crystal, symmetry, case, functional, remark, result, lab value
cubic In4AsN3, "P-43m, #215", -, PBEsol, -, "density 6.568 g/cc; mean NN distance 2.251 Å; length of lattice vector a 5.262 Å; ⟨dNN⟩ (In site, 3-fold coordination) 2.217 Å", -
tetragonal RhCo2Pt3, "P4/mmm, #123", uniaxial [100] strain of +1%, MACE-MPA-0 (machine-learned potential), -, atomic volume 14 Å³ per atom, -
TaN, P-62m, -2% biaxial strain in the (0001) plane, revTPSS, -, calculated band gap 0.0 eV, "unstrained TaN (ε, hexagonal, P-62m): band gap 0 eV (a metal, no gap)"
orthorhombic CaZrAs2Si2, "Imm2, #44", -, PET-OMat-S (machine-learned potential), -, lowest optical-branch frequency at the BZ center (negative for an imaginary mode) -57.84 1/cm, -
trigonal Al2NP, "P3m1, #156", "(0001) in-plane biaxial strain of +2%, no out-of-plane cell relaxation", PBEsol, without LO-TO splitting, maximum zone-center phonon frequency (no LO-TO splitting) 626 1/cm, -
stannite Cu2CdSnSe4, -, -, HSE06, -, calculated band gap 0.6 eV, band gap 0.9 eV
V5MnO9F3, Amm2, -, PBE+U, -, net magnetic moment μ 0.6 μ_B/atom, -
hexagonal K5AgS3, "P-62m, #189", (0001) in-plane biaxial strain of -1.5%, MACE-MPA-0 (machine-learned potential), -, atomic volume 32 Å³ per atom, -